Computed values

CHCO(a) → CHC(a) + O(a) on the Mo(111) facet by r²SCAN+rVV10//rev-vdW-DF2 (remark: not checked against measurements) => reaction energy for separately adsorbed reactants and products -1.16 eV
CH₃CO* → CH₃* + CO* on Ru(0001) by optB88-vdW//rev-vdW-DF2 (remark: not checked against measurements) => reaction energy for separately adsorbed reactants and products -0.60 eV